Calculated properties

formula, symmetry, system, method, remark, activation energy of diffusion at a fixed vacancy concentration [eV]
nickel monoaluminide, Pm-3m, "vacancy-assisted Pd migration, substituting for Al, as a complex with a vacant Al site", optB86b-vdW on r2SCAN geometries, the same calculation in r2SCAN missed its lab check; an upper bound, 1.85